When a Zn atom (bonded to 4 O; 3.44 Å from the defect) at an O vacancy holding one H (charge +1; as H on metal; the missing O was bonded to 2 In and 1 Ga; nearest metals Ga at 1.9 Å, In at 2.4 Å, In at 2.9 Å, Zn at 3.3 Å and Zn at 4.0 Å) in amorphous InGaZnO4 of low density (4.75 g/cm³) is calculated with r2SCAN (remark: such values missed their lab check; a learned potential made the glass), the QCC C_Q for Zn-67 is -31.2 MHz and the EFG tensor asymmetry is 0.19.

When the bcc-Mo asymmetric 52.2° Σ75 (3 -4 0)/(2 -11 10) grain boundary with H impurities (most stable arrangement found, 5.37 solute atoms per nm²) is calculated with r2SCAN (remark: not checked against measurements; a lower structure may exist), the Ē_seg per solute atom from the most stable bulk Mo site, negative if bound is -0.85 eV.

We ran transition-state theory on optB88-vdW//r²SCAN+rVV10 on the reaction O-[C3H9Si]* + HfCl4 → O-HfCl3* + [C3H9Si]Cl at a full inhibitor layer of (dimethylamino)trimethylsilane (bound by SiMe3(NMe2) + H* → SiC3H9* + C2H7N; 2.8 per nm²), less one molecule per cell, on amorphous SiO2 with 4.1 OH/nm² (surface cell area 1.45 nm², p = 10 Pa) (remark: not checked against measurements; one patch of a glass that a learned potential made; the slab has a lower form; with estimated vibrations) and found that its log10 of the net rate per site in s⁻¹ at 150 °C, for this reaction in the absence of competing ones is -7.9, its log10 of the net rate per site in s⁻¹ at 250 °C, for this reaction in the absence of competing ones is -6.5 and its log10 of the net rate per site in s⁻¹ at 350 °C, for this reaction in the absence of competing ones is -5.5.

When the band of the bend of OH bonded to two Hf (the lower in wavenumber of 2 such; one mode per cell) at the reacting site before the step Mo(CO)6 → Mo(CO)5* + CO on hydroxylated monoclinic HfO2(-111), with 2.3 terminal OH and 2.3 bridging OH per nm² (1.3 nm² cell) is calculated with rev-vdW-DF2 (remark: not checked against measurements), the integrated IR absorption intensity per cell, polarised along the surface normal is 31 km/mol.

We ran PBEsol on HSE06 geometries on a boron–iron defect pair (B_Si–Fe_i) in Si (charge +1, spin 2, about Cs symmetry, nucleus: Fe with 1 B at 2.17 Å and 9 Si at 2.44 to 2.87 Å, part of the defect and with the most spin) (remark: transition-metal guests' couplings missed their lab check; the orbital term is left out, and may be large) and found that its ⁵⁷Fe Fermi contact coupling is -8.70 MHz and its ⁵⁷Fe dipolar hyperfine parameter A_dip (A∥ = A_iso + 2A_dip) is 1.08 MHz.

When a pair of neutral Be atoms in vacuum (lowest potential curve found, separated-atom asymptote set to zero) is calculated with scalar-relativistic ωB97M-V (remark: not checked against measurements), the pair interaction energy at an interatomic distance of 0.6 Å is 42.98 eV, the pair interaction energy at an interatomic distance of 0.7 Å is 29.49 eV, the pair interaction energy at an interatomic distance of 0.8 Å is 21.54 eV, the pair interaction energy at an interatomic distance of 0.9 Å is 16.23 eV, the pair interaction energy at an interatomic distance of 1 Å is 12.25 eV and the pair interaction energy at an interatomic distance of 1.1 Å is 9.126 eV.

We ran r²SCAN+rVV10 on rescaled r²SCAN geometries on vacancy-trapped fluorine in Ru in P63/mmc (F coordinated by 3 Ru, vacancy formation energy included, F referenced to gas-phase F2) (remark: not checked against measurements) and found that its solution energy E_sol excluding zero-point energy is 1.71 eV and its solution energy including r2SCAN zero-point energy is 1.73 eV.

We ran r2SCAN on Be on C's site in 4H-SiC in P63mc (on the quasi-cubic site of C, net spin 1 μB at charge +3 and 0 μB at charge +2) (remark: it has rearranged away from the named sites; a lower electronic state was found; from an extrapolated curve; such barriers missed their lab check, and real ones can be far lower) and found that its classical activation energy for electron capture at charge +3, from the CC diagram is 0.86 eV.